Computed values

manganese on the Ru sublattice at the Σ3 (111)[11̄0] symmetric tilt grain boundary in RuAl with the CsCl structure, solute concentration per unit boundary area: 1.62 nm⁻² by PBEsol + Landauer transport (remark: the same calculation in r2SCAN missed its lab check on pure metals' clean boundaries; what a magnetic solute adds depends strongly on the functional; may not be converged) -> specific resistance of one spin channel alone (spin up) 2.68 fΩ m², specific resistance of one spin channel alone (spin down) 3.37 fΩ m²
Mn-doped (101̄1)[12̄10] symmetric tilt grain boundary in hcp Ru, substitutional (Ru replaced), solute loading 1.52 atoms per nm² by LDA + Landauer transport (remark: the same calculation in r2SCAN missed its lab check on pure metals' clean boundaries; the functionals differ widely on the added resistance; what a magnetic solute adds depends strongly on the functional; the functionals differ on the solute's moment; may not be converged; its magnetic state is unsure) -> specific resistance of one spin channel alone (spin up) 0.568 fΩ m², specific resistance of one spin channel alone (spin down) 0.568 fΩ m²
Mn at the Σ3 (111)[1-10] symmetric tilt grain boundary (coherent twin) in fcc Cu, substituting for Cu, 6.02 solute atoms per nm² by r2SCAN + Landauer transport (remark: this method missed its lab check on pure metals' clean boundaries; the solute hardly binds there; the solute's site lies off the boundary plane; what a magnetic solute adds depends strongly on the functional; may not be converged) -> specific resistance of one spin channel alone (spin up) 0.0973 fΩ m², specific resistance of one spin channel alone (spin down) 0.791 fΩ m²
fcc Rh Σ5 (310)[001] symmetric tilt grain boundary with Ni segregant, substitutional (Rh replaced), solute loading 4.38 atoms per nm² by r2SCAN + Landauer transport (remark: this method missed its lab check on pure metals' clean boundaries; the functionals differ widely on the added resistance; what a magnetic solute adds depends strongly on the functional; the functionals differ on the solute's moment; may not be converged) -> specific resistance of one spin channel alone (spin up) 1.15 fΩ m², specific resistance of one spin channel alone (spin down) 0.997 fΩ m²
CsCl-type NiAl(110) / 12.1 N atoms nm⁻² / CsCl-type NiAl(110), stacking from bottom to top, close-packed rows parallel by PBEsol + Landauer transport (remark: the same calculation in r2SCAN missed its lab check on sharp joins of pure metals; an idealized interface; its magnetic state is unsure; a lower structure may exist) -> specific resistance of one spin channel alone (spin up) 6.12 fΩ m², specific resistance of one spin channel alone (spin down) 6.12 fΩ m²